Compound & Symmetry & Method & ΔE$_f$ [eV per atom] \\
\hline
VFeCo$_4$B$_8$ & C2/m & r2SCAN meta-GGA & -0.3 \\